Pd2LaSrSb2 (P-3m1, #164) by r²SCAN+rVV10 → interband contribution to ε_2 at 3 eV 9.1, interband contribution to ε_2 at 5 eV 6.9
Mo4VTi (C2/m, #12) by r2SCAN meta-GGA → interband contribution to ε_2 at 0.5 eV 66, interband contribution to ε_2 at 0.75 eV 58, interband contribution to ε_2 at 1 eV 46, interband contribution to ε_2 at 1.25 eV 37, interband contribution to ε_2 at 1.5 eV 33, interband contribution to ε_2 at 2 eV 29
GaAu6Sb2 (C2/m, #12) by r2SCAN meta-GGA → interband contribution to ε_2 at 0.5 eV 116, interband contribution to ε_2 at 0.75 eV 78, interband contribution to ε_2 at 1 eV 53, interband contribution to ε_2 at 1.25 eV 42, interband contribution to ε_2 at 1.5 eV 40, interband contribution to ε_2 at 2 eV 24
Nb3As (P42/n, #86) by r2SCAN meta-GGA → interband contribution to ε_2 at 0.5 eV 100, interband contribution to ε_2 at 0.75 eV 65, interband contribution to ε_2 at 1 eV 49, interband contribution to ε_2 at 1.25 eV 40, interband contribution to ε_2 at 1.5 eV 34, interband contribution to ε_2 at 2 eV 26
In5ScY4 (P4/mmm, #123) by r2SCAN meta-GGA → interband contribution to ε_2 at 0.5 eV 24, interband contribution to ε_2 at 0.75 eV 32, interband contribution to ε_2 at 1 eV 38, interband contribution to ε_2 at 1.25 eV 38, interband contribution to ε_2 at 1.5 eV 32, interband contribution to ε_2 at 2 eV 25
In2Ni2Ca (C2/m, #12) by r2SCAN meta-GGA → interband contribution to ε_2 at 0.5 eV 62, interband contribution to ε_2 at 0.75 eV 55, interband contribution to ε_2 at 1 eV 41, interband contribution to ε_2 at 1.25 eV 27, interband contribution to ε_2 at 1.5 eV 20, interband contribution to ε_2 at 2 eV 13
SnZr3 (Pm-3m, #221) by r2SCAN meta-GGA → interband contribution to ε_2 at 0.5 eV 70, interband contribution to ε_2 at 0.75 eV 55, interband contribution to ε_2 at 1 eV 40, interband contribution to ε_2 at 1.25 eV 36, interband contribution to ε_2 at 1.5 eV 32, interband contribution to ε_2 at 2 eV 13
NiMgCaGe2 (I-4m2, #119) by r2SCAN meta-GGA → interband contribution to ε_2 at 0.5 eV 39, interband contribution to ε_2 at 0.75 eV 31, interband contribution to ε_2 at 1 eV 18, interband contribution to ε_2 at 1.25 eV 14, interband contribution to ε_2 at 1.5 eV 11, interband contribution to ε_2 at 2 eV 14
Hf5ScN6 (C2/m, #12) by r2SCAN meta-GGA → interband contribution to ε_2 at 3 eV 0.51, interband contribution to ε_2 at 5 eV 2.6
Heusler Co2TiAl (Fm-3m) by r2SCAN meta-GGA → interband contribution to ε_2 at 3 eV 24, interband contribution to ε_2 at 5 eV 7.5
MoTaCe2N6 (P21/c, #14) by r2SCAN meta-GGA → interband contribution to ε_2 at 0.5 eV 21, interband contribution to ε_2 at 0.75 eV 14, interband contribution to ε_2 at 1 eV 11, interband contribution to ε_2 at 1.25 eV 9.3, interband contribution to ε_2 at 1.5 eV 12, interband contribution to ε_2 at 2 eV 16
BiAu9Ca2 (R-3m, #166) by r2SCAN meta-GGA → interband contribution to ε_2 at 3 eV 9.5, interband contribution to ε_2 at 5 eV 5.5
Au3Ag2Cu3 (Immm, #71) by r2SCAN meta-GGA → interband contribution to ε_2 at 0.5 eV 55, interband contribution to ε_2 at 0.75 eV 42, interband contribution to ε_2 at 1 eV 14, interband contribution to ε_2 at 1.25 eV 6.2, interband contribution to ε_2 at 1.5 eV 3.4, interband contribution to ε_2 at 2 eV 5.7
TlNd3 (Pm-3m, #221) by r2SCAN meta-GGA → interband contribution to ε_2 at 0.5 eV 46, interband contribution to ε_2 at 0.75 eV 38, interband contribution to ε_2 at 1 eV 38, interband contribution to ε_2 at 1.25 eV 34, interband contribution to ε_2 at 1.5 eV 38, interband contribution to ε_2 at 2 eV 22
Nb2Si (Pnma, #62) by r2SCAN meta-GGA → interband contribution to ε_2 at 3 eV 17, interband contribution to ε_2 at 5 eV 11
Al3Au3Sr (Pmmn, #59) by r2SCAN meta-GGA → interband contribution to ε_2 at 3 eV 11, interband contribution to ε_2 at 5 eV 5.6